First-principles data

## product complex of the gas-phase reaction CoCp2 + SiF(OSiH3)3 → CoCpF + Si(OSiH3)3(cyclo[CHCHCHCHCH]), doublet; second reactant: a molecular model of a fluoride; surface modeled: silica
ωB97X-D3(BJ) results
Si–C distance (bond formed in the reaction): 1.88 Å
Mayer bond order of the Si–C bond formed in the reaction: 0.96

## second transition state in the aqueous cleavage of the Si-C bond of SiF3-CH=CH2 (a cluster model of a low-k film, as made or after a plasma) by acid hydrolysis with H3O⁺, 3 further explicit waters, etchant at 1 mol/L, associative path; at this point: Si-O forms, Si-C breaks and 2 H transfers
B3LYP-D4/C-PCM results
Si(central)–C(leaving) bond length: 1.963 Å
modulus of the imaginary frequency ωi: 876 cm-1
Si···O distance for the bond being formed: 3.294 Å
angle between the forming bond and the leaving-group bond: 54 degrees

## product complex of the gas-phase reaction Hf(CH3)2Cp2 + SiCl(OSiH3)3 → Hf(CH3)2CpCl + Si(OSiH3)3(cyclo[CHCHCHCHCH]), singlet; second reactant: a molecular model of a chloride; surface modeled: silica
ωB97X-D3(BJ) results
Si–C distance (bond formed in the reaction): 1.87 Å
Mayer bond order of the Si–C bond formed in the reaction: 0.96

## second intermediate in the aqueous cleavage of the Si-C bond of Si(OH)3-CH2SiH3 (a cluster model of SiC or SiCO) by HF, 6 further explicit waters, etchant at 1 mol/L, dissociative path; at this point: with the bond broken and nothing in its place
B3LYP-D4/C-PCM results
Si(central)–C(leaving) bond length: 3.753 Å

## the reactant complex of the gas-phase reaction HfCp2Cl2 + cyclo[OSiH2OSiH2OSiH2] → Hf(OSiH2OSiH2OSiH2(cyclo[CHCHCHCHCH]))CpCl2, singlet; second reactant: a molecular model of a siloxane ring of three Si; surface modeled: silica
ωB97X-D3(BJ) results
Si–C distance (bond formed in the reaction): 3.99 Å
Mayer bond order of the Si–C bond formed in the reaction: 0.00

## second transition state in the aqueous cleavage of the Si-C bond of SiF3-CH2NH2 (a cluster model of a low-k film, as made or after a plasma) by F⁻, 3 further explicit waters, etchant at 1 mol/L, associative path; at this point: Si-F forms
B3LYP-D4/C-PCM results
Si(central)–C(leaving) bond length: 1.928 Å
modulus of the imaginary frequency ωi: 128 cm-1
Si···F distance for the bond being formed: 2.392 Å
angle between the forming bond and the leaving-group bond: 77 degrees

## reactant adduct in the vapor-phase protolysis step SiCl(CH3)2(OH) + H2O → SiCl(CH3)(OH)2 + CH4, singlet
ωB97X-D3(BJ) results
interatomic distance R(Si-C) for the bond cleaved during the reaction: 1.85 Å
bond order (Mayer) of the Si–C bond broken on going from reactants to products: 1.15
interatomic distance R(H-O) for the bond cleaved during the reaction: 0.97 Å
bond order (Mayer) of the H–O bond broken on going from reactants to products: 0.98
Si–O distance (bond formed in the reaction): 3.46 Å
Mayer bond order of the Si–O bond formed in the reaction: 0.00

## first transition state in the aqueous cleavage of the Si-C bond of Si(OH)3-C2H5 (a cluster model of a low-k film, as made or after a plasma) by acid hydrolysis with H3O⁺, 3 further explicit waters, etchant at 1 mol/L, dissociative path; at this point: Si-C breaks and H transfer
B3LYP-D4/C-PCM results
Si(central)–C(leaving) bond length: 2.014 Å
modulus of the imaginary frequency ωi: 686 cm-1

## first intermediate in the aqueous cleavage of the Si-C bond of Si(OH)3-CH3 (a cluster model of a low-k organosilicate) by acid hydrolysis with H3O⁺, 2 further explicit waters, etchant at 1 mol/L, dissociative path; at this point: with the bond broken and nothing in its place
B3LYP-D4/C-PCM results
Si(central)–C(leaving) bond length: 2.940 Å

## SiHF2CH3 + HF → SiHF3 + CH4 (gas-phase protonolysis)
ωB97X-D3(BJ) results
reacting Si-C bond length in reactant 1: 1.84 Å
Si–C Mayer bond order in the first reactant (reacting bond): 1.14
net charge on the Si atom in reactant 1 by Hirshfeld partitioning: 0.52 e
R_H–F (reacting bond in reactant 2): 0.93 Å
Mayer bond order in reactant 2 of the H–F bond involved in the reaction: 0.97

## first transition state in the aqueous cleavage of the Si-C bond of Si(OH)-CH2 at a corner of the cage Si4(CH2)6, whose other corners bear H (a cluster model of SiC) by water, 3 further explicit waters, in pure water, dissociative path; at this point: Si-C breaks and 3 H transfers
B3LYP-D4/C-PCM results
Si(central)–C(leaving) bond length: 2.060 Å
modulus of the imaginary frequency ωi: 1157 cm-1